formula, system, functional, remark, electron affinity (EA) [eV]
CaZnCl₄, atomically thin sheet, r2SCAN+D3(BJ), -, 3.3
BiSbS₃, atomically thin sheet, SCAN, -, 5.2
ordered Mg₀.₅Cd₀.₅Cl₂, "atomically thin sheet, fixed MgZnCl₄ cell", PBE, -, 3.6
ordered GeS₀.₅Se₀.₅, atomically thin sheet, PBEsol, -, 3.4
MoS2, sheet, HSE06+SOC, -, 4.0
MoSe2, sheet, MS2, -, 3.9
BN, sheet, HSE06@PBE, -, 1.0
ordered MoS₁.₅Se₀.₅, "atomically thin sheet, +1.5% uniaxial strain along the shortest lattice vector", SCAN, doubtful, 4.2
HfZrN₂Br₂, "atomically thin sheet, ε_yy = +6%, other strain components zero, y in-plane and ⊥ shortest lattice vector", r²SCAN, doubtful, 4.5
lead monoxide, "atomically thin sheet, uniaxial ΔL/L_0 = -3% along the in-plane direction orthogonal to a shortest lattice vector", PBE, -, 2.0
WMoO6, "sheet, +1.5% uniaxial strain along a shortest lattice vector, other dimensions held", PBE, doubtful, 6.9
In₃Al₂GaSe₆, "atomically thin sheet, +0.75% uniaxial strain along the shortest lattice vector", LDA, doubtful, 4.8
TiMo3S6Se2, "sheet, +3% biaxial strain in its plane", PBEsol, doubtful, 5.9
LuNaAsCl, atomically thin sheet, PBE0@PBE, doubtful, 3.8
Al₂PBr, atomically thin sheet, PBEsol, -, 4.3
SnBiInTe₄, atomically thin sheet, HSE06@PBE, doubtful, 4.4